Computed values

Compound, Space group, Case, Method, Result
Ba2RhNbO6, Fm-3m, -, r2SCAN, ion-clamped dielectric constant (r²SCAN) 6.55
Co2Fe6V3O16(PO4), C2, -, HSE06, HSE06-calculated average altermagnetic (AM) splitting of opposite-spin bands 0.264 eV
CrN4Ti2, "Fd-3m, no. 227", "(100) surface, alternate slab termination", r2SCAN, γ_surf 1.25 J/m^2
Ag4P3, "P-1, no. 2", -, r2SCAN+rVV10, atomic volume 18.1 Å^3/atom
Ba6Cu2Nb5O21, "P2/m, no. 10", -, r2SCAN, ΔEf -2.82 eV atom⁻¹
Li2CoNi6Ga3, I4/mmm, -, r2SCAN, rigidity modulus 49 GPa; Young's modulus E 132 GPa
Be3(BO3)(CO3)(OH), "P21, no. 4", -, HSE06, ΔEf -2.25 eV atom⁻¹
BLi5O4, "Pbca, no. 61", -, r2SCAN, crystal density 2.30 g/cm^3; decomposition energy (negative if stable) 55 meV per atom; cohesive energy 4.78 eV atom⁻¹
GaMo3N5, "Pna21, no. 33", -, r2SCAN, atomic volume 10.9 Å^3/atom
CaTi(BO3)2, R-3, -, r2SCAN, bulk modulus K 132 GPa
AgFe2LiTe4, "I-4, no. 82", -, HSE06, computed bandgap energy 1.30 eV
VRu2Ir, Cmcm, -, r2SCAN, atomic volume 13.6 Å^3/atom